Simulation summary

Calculations on a Si vacancy with added H near the interface of Si2N2O on Si(001) (3.5 Å into the Si from interface 1) with TASK (remark: one site in one model; the same calculation in HSE06 missed its lab check) yield a (-1/-2) charge transition level above the Si VBM of 0.97 eV.
Calculations on a single Mn adatom at an A step (with a square microfacet) of Pd(111) with transition-state theory on RPBE with PBEsol's prefactor (remark: the same calculation in r2SCAN+rVV10 missed its lab check on barriers; the slab's magnetism may be an artefact; only a scale, as the barrier is under 3 kT) yield an on-terrace surface-diffusion hopping rate per path at 250 °C of 2.7e+11 s⁻¹ and an on-terrace surface-diffusion hopping rate per path at 400 °C of 4.4e+11 s⁻¹.
With HSE06-D3(BJ)//r²SCAN+rVV10, we obtain for the reaction In(CH3)3(g) → In(CH3)2* + CH3* (dissociative adsorption; In(CH3)2 goes to the P atom and CH3 to the In atom) at two bonded surface atoms (bare In and bare P) on adsorbate-free InP(110) (1.47 nm² cell) (remark: r2SCAN+rVV10 missed its lab check on barriers; a barrierless path may exist; a lower path may exist; other bonds change too) an E_a from the initial state of the path of 0.53 eV, a transition-state energy relative to the separated reactants of -1.04 eV and an activation barrier for the reverse reaction of 0.65 eV.
Calculations on SiH4 on Si-terminated TaSi2(10-12) with a preadsorbed N(CH3)2 density of 3.9 × 10¹⁴ cm⁻² (1.53 nm² cell) with rev-vdW-DF2 (remark: the layer rearranges into a higher form than its reference, and a lower one may exist) yield a shortest bond between an Si atom of the adsorbate and an Si atom of the surface of 2.61 Å, a minimum bond length from adsorbed-species silicon to surface tantalum of 2.65 Å, a minimum bond length from adsorbed-species hydrogen to surface tantalum of 1.86 Å and a maximum Si-H bond length within the adsorbate of 1.77 Å.
With r2SCAN, we obtain for an O atom (neighbours Ga at 1.86 Å (which has 4 O), In at 2.08 Å (6 O), In at 2.20 Å (6 O); 2.85 Å from the defect) at an O vacancy holding one H (charge -1; as H on metal; the missing O was bonded to 1 In, 1 Ga and 2 Zn; nearest metals Ga at 2.0 Å, Zn at 2.1 Å, Zn at 2.1 Å, In at 2.5 Å and Ga at 3.3 Å) in amorphous In-Ga-Zn oxide (In:Ga:Zn = 3:1:2) (remark: not checked against measurements; a learned potential made the glass; it may ionize in a larger cell; metals trap two of the electrons, and in HSE06 such forms are almost never as stable as charge +1; without the cell's charged background, about 0.2 eV higher per unit of positive charge; with the core hole its sign may differ) an initial-state contribution to the O 1s binding energy shift from the average over O atoms in the defect-free film of -0.35 eV and an initial-state oxygen 1s core-electron binding energy minus that of the same atom without the defect of -0.55 eV.
Calculations on Pt replacing C (Pt(C)) in trigonal W2C (space group P-31m) (the lowest of the inequivalent sites) with PBEsol on r²SCAN geometries (remark: not checked against measurements) yield a Pt impurity formation energy, referenced to bulk Pt and diamond of 4.98 eV.
With PBEsol, we obtain for diffusion of the Si self-interstitial along the Σ5 (310)[001] symmetric tilt grain boundary in fluorite CoSi2 (remark: not checked against measurements; the defect's lowest form includes an antisite, and might come apart) an energy of the defect at the boundary minus that of the same defect in bulk CoSi2 of -1.26 eV.
With optB88-vdW//rev-vdW-DF2, we obtain for the HF adsorbate on the Si termination of TiSi2(111) (C54 structure) with an existing fluorine adlayer of 15.4 atoms nm⁻² (1.36 nm² cell) (remark: the same calculation in rev-vdW-DF2 missed its lab check on clean surfaces; the surface itself rearranges; the layer rearranges into a lower form than its reference; the layer has a lower arrangement that the search missed; may include a further rebuilding of the surface) an adsorption energy ΔE_ads (exothermic negative) of -0.37 eV and a change in adsorption energy relative to the clean surface (positive = weaker binding) of -0.15 eV.
Calculations on an O atom (bonded to 2 Ga and 1 Zn; 3.32 Å from the defect) at an O vacancy holding one H (charge +1; as H on metal; the missing O was bonded to 1 In, 2 Ga and 1 Zn; nearest metals Ga at 1.8 Å, Zn at 2.2 Å, In at 2.4 Å, Ga at 3.1 Å and Zn at 3.5 Å) in amorphous multicomponent oxide with In, Ga and Zn cations in a mole ratio of 2:3:1 with HSE06 on r²SCAN geometries (remark: such values missed their lab check; a learned potential made the glass; includes a lasting rearrangement of the glass) yield a ¹⁷O quadrupolar coupling constant C_Q of 6.26 MHz.
With RPBE on rescaled r²SCAN geometries, we obtain for cleavage through a sheet of Si on Ir sites in the (111) plane of Ir (space group Fm-3m) (3.91 Si per nm² or 1 per 4 primitive cells of the plane, neutral cell, cut between atomic planes 2.22 Å apart) (remark: the same calculation in r2SCAN missed its lab check) a change in relaxed work of separation per Si atom (bulk-to-surface segregation energy, negative if embrittling) of -0.59 eV and a relative shift of the relaxed separation work from the pure-crystal value of -8.6 %.
Calculations on gaseous InMe2(NMe2) (name: (dimethylamido)dimethylindium) with G0W0@ωB97X-D3(BJ)//ωB97X-D3(BJ) yield a vertical ionization energy from occupied level 1 (counted from the HOMO, degenerate levels as one) of 7.8 eV.
With r²SCAN+rVV10, we obtain for the band of the rock of CH3 bonded to Si (mixed with the antisymmetric Si-C stretch of CH3 bonded to Si; the lower in wavenumber of 2 such; 2 modes per cell) at the reacting site after the step SiMe3(NMe2) → SiMe3* + NMe2* on bare (0001) surface of hexagonal La2O3 (1.2 nm² cell) (remark: not checked against measurements; the product may have lower forms) an I_IR per cell (E ⊥ surface) of 0.6 km/mol.